Calculated properties

| compound | symmetry | system | functional | result | lab value |
|---|---|---|---|---|---|
| In6P3AsSb2 | P3m1 | - | DFT-r2SCAN | VRH shear modulus G 27.09 GPa; E$_{Hill}$ 69.94 GPa; elastic modulus C$_{11}$ 95.68 GPa; elastic modulus C$_{12}$ 38.11 GPa; elastic modulus C$_{13}$ 31.15 GPa; elastic modulus C$_{33}$ 109.2 GPa | - |
| ordered Sc$_{0.625}$Ga$_{0.375}$N | Cmm2 | - | PET-OMat-S (machine-learned potential) | formation energy per atom -1.2 eV per atom | - |
| PrNi5 | P6/mmm | +0.8% biaxial strain in the (0001) plane | MGGAC | calculated E$_{gap}$ 0.0 eV | unstrained PrNi5 (hexagonal, P6/mmm): band gap = 0 eV (a metal, no gap) |
| Ag$_{2}$GeSiTe$_{4}$ | Fmm2 | +2% [001] uniaxial strain | HSE12s | calculated minimum vertical band gap 0.647 eV | - |